Computed values

gaseous HfOF, name: fluorooxohafnium by ωB97X-D3(BJ) -> Hirshfeld charge on the Hf atom 0.79 e, Hirshfeld charge on the O atom -0.50 e, Hirshfeld charge on the F atom -0.29 e, Hirshfeld spin population on the Hf atom 0.99, Hirshfeld spin population on the O atom 0.00, Hirshfeld spin population on the F atom 0.01
amorphous SiO2 with 4.1 OH per nm², reaction [C2H3O2]* + CoCp2 → C5H5* + [C2H3O2]Co(C5H5) (CoCp2 = bis(cyclopentadienyl)cobalt) at a full inhibitor layer of acetic acid (bound by AcOH + OH* → C2H3O2* + H2O; 3.4 per nm²), 1.45 nm² cell by rev-vdW-DF2//r2SCAN+rVV10 (remark: not checked against measurements; one patch of a glass that a learned potential made; the slab has a lower form) -> reaction energy (from the separated reactants to the adsorbed products) 0.91 eV, reaction energy (from the separated reactants to the separated products) 1.33 eV